Calculated properties

compound	case	method	remark	initial-state Bader charge of N (no core hole) [e]	net Bader charge of the core-ionized nitrogen atom, core-hole charge included [e]	Bader electrons gained by the adsorbate upon core-hole creation (overestimates the charge transfer)
non-crystalline SiO<sub>2</sub> carrying 4.1 OH per nm² of surface	N atom (in C5H9N2, which has no bond to the surface; bonded to 3 C; one of 2 alike) of reacted 1,3-dimethylimidazol-2-ylidene (turned into C5H9N2 (with H from the slab, with no bond to the surface)), 0.69 nm⁻² coverage	r2SCAN on r2SCAN+rVV10 geometries	one small patch, and a learned potential made the glass; the surface is metastable, as it has a lower form; other products may be lower	-1.34	-1.21	0.07